Calculated properties

Si0.5Ge0.5(100), with OH on each dimer's Si and H on its Ge, on alternate sides of the row, surface O atom (bonded to H, and to Si of the adsorbate; donating an H bond to O; 0.2 Å above the adsorbate-free surface's top heavy atom) beside reacted SiHMe3 (split into C3H10OSi (with OH from the slab, with no bond to the surface) and H (on Si)), coverage 0.82 per nm²
functional: r2SCAN on r2SCAN+rVV10 geometries
remark: one random arrangement of the alloy; other products may be lower
Bader charge of O (ground state): -1.52 e
Bader charge of O (with the core hole, counting its charge): -1.06 e

polar o-HfO2 with 6.25% of the cations replaced by Lu and 1.56% of the O sites left vacant as compensation, (111) epitaxial film, +2% biaxial strain, alloy modeled by one Hf30Lu2O63 SQS, polarization reversal of 32 formula units along the lowest path found without constraints
functional: r2SCAN+rVV10
remark: not checked against measurements; the path passes a structure below both polar states
switching barrier: 29.2 meV per formula unit

Ta substituting for Si at the (131) twin boundary in C54 TiSi2, one solute atom per 0.73 nm², with a the shortest axis and c the longest
functional: PBEsol
remark: not checked against measurements
segregation energy from a substitutional site in bulk TiSi2 (negative if bound) (most stable site): -0.99 eV

gaseous GeH3(OMe), name: methoxygermane
functional: binary-encounter-Bethe (BEB) theory on Hartree-Fock orbitals with an ωB97M-V threshold
remark: this method missed its lab check
peak total electron-impact ionization cross section: 8.61 Å²